Computed values

optB88-vdW on rev-vdW-DF2 geometries predicts that an ordered monolayer of the carboxylic acid C12H24O3 (R-COOH → RCOO* + H*, R = 11-hydroxyundecyl, H* on a surface anion) on uncoated wurtzite-phase ZnO (10-10) (4.47 molecules per nm², 3 per cell) (remark: this kind of calculation missed its lab check; such changes were mostly too negative) has a coating-induced vacuum level shift without band bending of -0.88 eV.

BEEF-vdW on rev-vdW-DF2 geometries gives an ordered monolayer of the carboxylic acid C7H6O2 (R-COOH → RCOO* + ½ H2, R = phenyl) on bare Rh(111) (4.02 molecules per nm², 2 per cell) (remark: this kind of calculation missed its lab check; such changes were mostly too negative) a work function shift ΔΦ on coating of -1.48 eV.

rev-vdW-DF2 predicts that an ordered monolayer of the carboxylic acid C19H38O2 (R-COOH → RCOO* + H*, R = octadecyl, H* on a surface anion) on bare α-Al2O3(1-102) (4.11 molecules per nm², 1 per cell) (remark: this kind of calculation missed its lab check; such changes were mostly too negative) has a coating-induced vacuum level shift without band bending of -1.38 eV.

optB88-vdW on rev-vdW-DF2 geometries gives an ordered monolayer of the thiol C10H5F17S (R-SH → RS* + H*, R = 1H,1H,2H,2H-perfluorodecyl, H* on a surface anion) on bare rutile TiO2(110) (3.49 molecules per nm², 2 per cell) (remark: this kind of calculation missed its lab check; sensitive to the slab's thickness; such changes were mostly too negative; protons moved, so the layer isn't quite the equation's product) a coating-induced vacuum level shift without band bending of 0.19 eV.

rev-vdW-DF2 gives an ordered monolayer of the amine C6H7N (R-NH2 → RNH2*, R = phenyl) on uncovered β-Ga2O3 (010) surface (4.37 molecules per nm², 3 per cell) (remark: this kind of calculation missed its lab check; such changes were mostly too negative) a coating-induced vacuum level shift without band bending of -2.16 eV.

optB88-vdW on rev-vdW-DF2 geometries gives an ordered monolayer of the phosphonic acid C10H6F17O3P (R-PO(OH)2 → RPO3H* + ½ H2, R = 1H,1H,2H,2H-perfluorodecyl) on bare Co(0001) substrate (2.72 molecules per nm², 1 per cell) (remark: this kind of calculation missed its lab check; such changes were mostly too negative; noisy by about 0.05 eV) a work function shift ΔΦ on coating of -0.76 eV.

r2SCAN+rVV10 on rev-vdW-DF2 geometries predicts that an ordered monolayer of the thiol C11H24S (R-SH → RS* + ½ H2, R = undecyl) on clean RuAl(110) surface (3.99 molecules per nm², 1 per cell) (remark: this kind of calculation missed its lab check; r2SCAN+rVV10's magnetism here may be an artefact; such changes were mostly too negative) has a work function shift ΔΦ on coating of -1.21 eV.

r2SCAN+rVV10 on rev-vdW-DF2 geometries gives an ordered monolayer of the thiol C18H38S (R-SH → RS* + ½ H2, R = octadecyl) on bare WC(0001), ending in W (4.55 molecules per nm², 1 per cell) (remark: this kind of calculation missed its lab check; such changes were mostly too negative) a work function shift ΔΦ on coating of -2.55 eV.

BEEF-vdW on rev-vdW-DF2 geometries predicts that an ordered monolayer of the phosphonic acid C18H39O3P (R-PO(OH)2 → RPO3* + H2, R = octadecyl) on bare Ir(111) substrate (3.93 molecules per nm², 1 per cell) (remark: this kind of calculation missed its lab check; such changes were mostly too negative) has a work function shift ΔΦ on coating of -1.50 eV.

optB88-vdW on rev-vdW-DF2 geometries gives an ordered monolayer of the alcohol C12H26O (R-OH → RO* + ½ H2, R = dodecyl) on bare Al(111) substrate (4.15 molecules per nm², 2 per cell) (remark: this kind of calculation missed its lab check; such changes were mostly too negative; noisy by about 0.05 eV; a thicker slab binds a little more weakly) a work function shift ΔΦ on coating of -0.81 eV.

r2SCAN+rVV10 on rev-vdW-DF2 geometries predicts that an ordered monolayer of the carboxylic acid C12H24O3 (R-COOH → RCOO* + H*, R = 11-hydroxyundecyl, H* on a surface anion) on clean AlN(10-10) surface (4.32 molecules per nm², 2 per cell) (remark: this kind of calculation missed its lab check; such changes were mostly too negative) has a coating-induced vacuum level shift without band bending of -0.46 eV.

r2SCAN+rVV10 on rev-vdW-DF2 geometries predicts that an ordered monolayer of the sulfonic acid C18H38O3S (R-SO3H → RSO3* + H*, R = octadecyl, H* on a surface anion) on clean GaN(10-10) surface (2.43 molecules per nm², 2 per cell) (remark: this kind of calculation missed its lab check; such changes were mostly too negative) has a coating-induced vacuum level shift without band bending of -0.39 eV.